DFT results

Formula & Symmetry & Case & Theory & Result \\
\hline
HfTiV2O8 & Imm2 & -0.8% biaxial strain in the (001) plane & PBE+rVV10L & mean density of states in a window of roughly ±0.4 eV centred on EF 0.325 states/eV per atom; spin polarization near the Fermi level 89.30 %; maximum spin magnetic moment on a single atom 0.998 μB \\
PdNi₅Al₆ & C2/m, #12 & (010)-plane biaxial strain: +1.5% & LDA & mean density of states in a window of roughly ±0.4 eV centred on EF 0.409 states/eV per atom \\
HFeS₂ & P1̄, #2 & under 6 GPa & PBEsol & mean density of states in a window of roughly ±0.4 eV centred on EF 0.427 states/eV per atom \\
TaNb₂Si₃C₆ & P3m1, #156 & - & r²SCAN & mean density of states in a window of roughly ±0.4 eV centred on EF 0.248 states/eV per atom \\